Simulation summary

Mo_i in amorphous TiSi2O6, charge state 0, ground-state site in each structural model, averaged over models | r2SCAN (remark: a learned potential made the glass; charge or spin leaves the guest in some cells; an electronic state is unsure) | net Bader charge of Mo: 1.53 e | net spin magnetization: 0.0 Bohr magnetons
amorphous indium-zinc oxide (5:1 In:Zn), O atom (bonded to 4 In at 2.14 to 2.30 Å), quenched sample no. 6, free of defects | r2SCAN (remark: such values missed their lab check; a learned potential made the glass) | C_Q(¹⁷O): 1.37 MHz | asymmetry parameter of the nuclear quadrupole interaction: 0.81